Simulation summary

* Ni3Cu3Sb2 in P-4m2: r²SCAN density of states within about 0.4 eV of the Fermi level 0.471 states/eV per atom
* In2GaAl2P5 in R3m: SevenNet-0 (machine-learned potential) bulk modulus 71 GPa
* Mg5Zn2O7 (100) surface in C2/m, 9.4 Å film: r²SCAN calculated smallest direct gap 3.399 eV
* hcp Al in P63/mmc: SCAN density of states within about 0.2 eV of the Fermi level 0.401 states/eV per atom, mean Fermi velocity 15.62 10⁵ m/s
* InAlPAs in P3m1, (11-20) surface, 8.1 Å film: HSE06@PBE ionization energy 5.68 eV
* cubic barium zirconium oxide: r²SCAN calculated band gap 3.72 eV; vs experimental value: band gap = 5.3 eV (cubic perovskite)
* Ga2BiSe4 in P4/nnc, V_Ga[0] (site 1 of 2), 28-atom cell: PBEsol (remark: doubtful: the moment doesn't fit the electron count, so bands are partly filled on this k-mesh) net spin moment of the cell 0.772 μB, largest spin moment on one atom 0.032 μB
* face-centered cubic lanthanum metal (110) surface, 10.9 Å film: PBEsol density of states within about 0.2 eV of the Fermi level 1.524 states/eV per atom
* Ga3AsN2 in Cmc2_1, F_i[0], 36-atom cell, from the pure elements: vdW-DF-cx (remark: doubtful: it includes the strain energy of another functional's geometry) defect formation energy -1.00 eV
* ZrTiSi2 (010) surface in P2_1/m, 3.7 Å film: BLYP (remark: doubtful: it includes the strain energy of another functional's geometry) surface energy 1.34 J/m2
* orthorhombic GeS in Pnma, sheet, 1 layer: LDA hole mass (harmonic mean over directions) 0.318 m_e
* MoReS3Se in Pm, free-standing 2D crystal, 2 layers: r2SCAN+D3(BJ) density of states within about 0.2 eV of the Fermi level 0.508 states/eV per atom